Computed values

crystal & symmetry & system & measured & theory & remark & result \\
\hline
MgCd2ZnS4 & I-4 & - & - & DFT-HSE06 & - & calculated E$_{gap}$ 2.94 eV \\
HfW2O6 & Pbcn & (210) surface & - & DFT-r2SCAN & perhaps lowered by a distortion & surface energy γ 0.90 J m⁻² \\
tetragonal Sc$_7$Ta$_2$N$_{11}$ & P4/mmm & (001) surface & - & r2SCAN+rVV10 & - & surface energy γ 1.11 J m⁻² \\
trigonal tungstia (WO$_3$) & P-3 & - & WO3 (P21/c): smallest direct gap 3.5 eV (direct optical gap, photoelectrochemical) & DFT-r2SCAN & - & calculated minimum vertical gap between the valence and conduction bands 3.67 eV \\
orthorhombic Y$_2$Ti$_3$O$_9$ & Pnma & - & - & DFT-r2SCAN & - & net spin moment 0.00 μ_B/atom \\
tetragonal MnRh$_5$Al$_2$ & P4/mmm & - & - & DFT-r2SCAN & - & largest atomic magnetic moment 3.94 Bohr magnetons; net magnetization 0.00 T; abs(P(E$_F$)) 0.00 %; energy gain of the FM state over the most stable alternative spin configuration -13 meV per magnetic atom \\
orthorhombic InAs$_3$O$_9$ & Pna2$_1$ & - & - & DFT-HSE06 & - & calculated E$_{gap}$ 4.71 eV \\
InGa4Sb5 & Cmc21 & (510) surface & - & DFT-r2SCAN & - & surface energy γ 0.44 J m⁻² \\
tetragonal BaRhPdInPb & P4/nmm & (201) surface & - & DFT-r2SCAN & - & surface energy γ 0.81 J m⁻² \\
hexagonal AlCrO$_3$ & P6$_3$/mmc & - & - & DFT-HSE06 & the magnetic order is undecided & largest atomic magnetic moment 2.53 Bohr magnetons; net magnetization 0.00 T; energy gain of the FM state over the most stable alternative spin configuration -0.3 meV per magnetic atom \\
monoclinic Ba$_2$SrIn$_2$Se$_6$ & C2/m & (201) surface & - & r2SCAN+rVV10 & - & valence band maximum below the vacuum level 5.50 eV \\
BeCN2 & Cmc21 & (110) surface & - & DFT-r2SCAN & - & surface energy γ 0.36 J m⁻² \\
monoclinic lead thiohypodiphosphate (Pb$_2$P$_2$S$_6$) & P2$_1$/c & - & band gap 2.57 eV & DFT-HSE06 & - & calculated minimum vertical gap between the valence and conduction bands 3.16 eV; calculated energy gap including spin-orbit interaction 2.66 eV \\
delta′-LiAl$_3$ & - & (221) surface & - & DFT-r2SCAN & - & surface energy γ 0.91 J m⁻² \\
monoclinic V$_2$B$_5$ & C2/m & (001) surface & - & DFT-r2SCAN & - & work function Φ 6.51 eV \\
Li8Ga3C18 & P3m1 & - & - & r2SCAN+rVV10 & - & ρ$_{calc}$ 2.68 g/cm3; E$_{compound}$ − E$_{competing}$ phases 24 meV/atom; cohesive energy E$_c$ 5.64 eV/atom; total DOS at the Fermi energy 0.17 per eV per atom \\
orthorhombic MgMo$_2$O$_5$ & Cmcm & - & - & r2SCAN+U & - & modulus of rigidity (G) 60 GPa; Young modulus 160 GPa \\
tetragonal Fe$_5$Al$_4$ & I4/mmm & - & - & DFT-r2SCAN & - & heat of formation -0.17 eV/atom \\
monoclinic Cs$_7$In$_8$Sb$_8$As$_3$Te & P2$_1$ & - & - & r2SCAN+rVV10 & - & ρ$_{calc}$ 5.14 g/cm3; E$_{compound}$ − E$_{competing}$ phases 23 meV/atom; cohesive energy E$_c$ 2.79 eV/atom \\
Co8OsO4(SO4)7 & Pm & - & - & r2SCAN+U & - & modulus of rigidity (G) 42 GPa; Young modulus 106 GPa \\
cubic Ni$_{16}$VSi$_7$O$_{32}$ & P-43m & - & - & r2SCAN+U & - & heat of formation -2.01 eV/atom \\
CsGeOF & Pna21 & - & - & DFT-HSE06 & - & calculated E$_{gap}$ 3.97 eV \\
CuO2 & P21/c & - & - & r2SCAN+U+rVV10 & - & B$_0$ 128 GPa \\
A15 Mo$_3$Al & - & - & - & DFT-PBEsol & - & net spin moment 0.00 μ_B/atom \\
CaY2Be2P4ON10 & P4bm & - & - & DFT-HSE06 & - & calculated E$_{gap}$ 4.54 eV \\
tetragonal CsThRu$_4$As$_4$ & P4/mmm & - & - & DFT-r2SCAN & - & net spin moment 0.00 μ_B/atom \\
BiTiRuO6 & P312 & (0001) surface & - & band alignment (HSE06, as a correction to r2SCAN+rVV10) & - & minimum band offset relative to CdTe (HSE06) -0.61 eV; VBO for holes coming from CdTe (HSE06, most stable face) -0.61 eV; ΔE$_c$ relative to CdTe (HSE06, most stable surface) 0.39 eV \\
tetragonal YNb$_2$Al$_4$ & I4/mmm & - & - & DFT-r2SCAN & - & heat of formation -0.48 eV/atom \\
orthorhombic LaRu$_2$AsN & Cmcm & (110) surface & - & DFT-r2SCAN & - & work function Φ 2.05 eV \\
La2Ti2O7 & Cmc21 & - & La2Ti2O7 (P21): optical gap 4.0 eV & r2SCAN+U & - & calculated minimum vertical gap between the valence and conduction bands 3.51 eV \\
monoclinic Na$_{23}$In(CN$_2$)$_{12}$ & Cm & - & - & DFT-HSE06 & - & calculated energy gap including spin-orbit interaction 3.72 eV \\
orthorhombic AgAlTeS & I2$_1$2$_1$2$_1$ & - & - & r2SCAN+rVV10 & - & V/N 25.2 Å3/atom \\